Simulation summary

near-interfacial O_i defect in an a-Al2O3/a-InGaZnO4 stack, interface 2, 0.5 Å into a-InGaZnO4, charge +2: bonded to 1 O + 1 Zn, charge -2: bonded to 1 Al + 2 In + 1 Zn | HISS (remark: one site in one model; shallow levels aren't counted; includes a wider rearrangement of the stack; its depth differs with its charge) | stable charge with the Fermi level at the VBM of amorphous InGaZnO4: 2 e | stable charge with the Fermi level at the CBM of amorphous InGaZnO4: -2 e
V_O + S near the interface of a-HfO2 on a-InGaZnO4, depth in a-InGaZnO4 = 0.8 Å, relative to interface 1 | r2SCAN (remark: one site in one model; shallow levels aren't counted; the passivant doesn't stay bonded at the defect; includes a wider rearrangement of the stack; a more oxidized form may be more stable) | stable charge with the Fermi level at the VBM of amorphous InGaZnO4: 6 e
Ga-site Cu near the a-SiO2/a-InGaZnO4 interface, depth in a-InGaZnO4 = 2.8 Å, relative to interface 1 | HSE06 (remark: one site in one model; shallow levels aren't counted; includes a wider rearrangement of the stack) | stable charge with the Fermi level at the VBM of amorphous InGaZnO4: 2 e | stable charge with the Fermi level at the CBM of amorphous InGaZnO4: -1 e